1. amorphous phase of InGaZnO4 (3 K/ps quench), O atom (bonded to 2 In and 2 Zn; 3.59 Å from the defect) at interstitial H (charge -1; as a hydroxyl; nearest metals Zn at 2.3 Å, Zn at 2.5 Å, In at 2.6 Å, In at 2.6 Å and Ga at 3.0 Å): r²SCAN (remark: such values missed their lab check; a learned potential made the glass; it may ionize in a larger cell; metals trap two of the electrons, and in HSE06 such forms are almost never as stable as charge +1) ¹⁷O C_Q -3.22 MHz, electric field gradient asymmetry parameter 0.59